At the MACE-MPA-0 (machine-learned potential) level, ZnCuSn₆O₈ in I4mm (remark: doubtful: it includes the strain energy of another functional's geometry) shows an enthalpy of mixing ΔH_mix from the P4mm end members CuSn₃O₄ and ZnSn₃O₄ of 2.143 meV atom⁻¹.